DFT results

compound	symmetry	system	theory	remark	result
La-Pt compound La3Pt2	R-3, No. 148	Lu substituting for La (10-fold site), 1/18 substitution	rev-vdW-DF2	-	density of states within about 0.4 eV of the Fermi level 0.930 states/eV per atom
InAl2BN4	P-42m, No. 111	Ti substituting for In, 1/8 substitution	DFT (LDA)	doubtful: the moment doesn't fit the electron count, so bands are partly filled on this k-mesh	computed widest gap near the Fermi level 2.323 eV; computed gap between filled and empty levels 0.000 eV
Zr8Bi	I4/mmm	-	SOGGA	-	density of states within about 0.2 eV of the Fermi level 1.137 states/eV per atom
Hf-Co-Pd compound Hf6CoPd2	Amm2, No. 38	-	PET-OMat-S (machine-learned potential)	-	bulk modulus 124 GPa
calcium gold gallium germanide CaAu5GaGe	Imm2, No. 44	-	r2SCAN-L	doubtful: it includes the strain energy of another functional's geometry	energy of mixing from CaAu5Ga2 and CaAu5Ge2 in the Immm structure 1.799 meV/atom
ordered Sn0.5Ge0.5Se0.5Te0.5	R3m, No. 160	(11-20) slab, 4.2 Å slab	DFT-r2SCAN	-	surface energy 0.19 J/m²
Y3NiSn5	P-62m	-	DFT-PBEsol	without LO-TO splitting	top optical phonon 176 cm⁻¹
GaAl2N3	P31m	-	SevenNet-l3i5 (machine-learned potential)	-	volume 11.0 Å³ per atom
Al6PAs3Sb2	P3m1, No. 156	-	DFT-HSE06	-	computed widest gap near the Fermi level 1.161 eV; computed gap between filled and empty levels 1.161 eV
MgYPd5AsP	P4mm, No. 99	-	DFT-r2SCAN	-	transverse speed of sound in a polycrystal 2.284 km/s; elastic Debye temperature 301.2 K
rubidium lithium zinc telluride RbLiZnTe2	I-4m2, No. 119	-	MACE-MPA-0 (machine-learned potential)	-	volume 31.3 Å³ per atom
TiNi2CuAl2	Amm2	neutral Cu-on-Ti antisite, 24-atom cell, from the pure elements	DFT-HSE06	doubtful: it includes the strain energy of another functional's geometry	defect formation energy -0.10 eV